Computed values

Crystal	System	Theory	Remark	Gibbs energy of the reactant complex relative to the separated reactants (25 °C) [kJ/mol]	Gibbs energy of the first transition state relative to the separated reactants (As-Br forms and Br-Br breaks, 25 °C) [kJ/mol]	Gibbs energy of the first intermediate relative to the separated reactants (with the bond whole and no new group other than water on the metal after the oxidant has split, 25 °C) [kJ/mol]	Gibbs energy of the second transition state relative to the separated reactants (As-O forms, As-Br breaks and H transfer, 25 °C) [kJ/mol]	Gibbs energy of the second intermediate relative to the separated reactants (with the bond whole and no new group other than water on the metal after the oxidant has split, 25 °C) [kJ/mol]	Gibbs energy of the third intermediate relative to the separated reactants (with the bond whole and no new group other than water on the metal after the oxidant has split, 25 °C) [kJ/mol]
aqueous Ga–As oxidation reaction between Br2 and the GaCl2(H2O)–AsH2 molecular cluster model of GaAs	stepwise oxidation mechanism, 3 additional explicit waters, etchant concentration 1 mol/L	ωB97M-V/C-PCM//B3LYP-D4	this method missed its lab check; includes the metal's uptake of water; the metal may hold too few waters	1.8	2.7	-95.9	2.1	-88.3	-115.9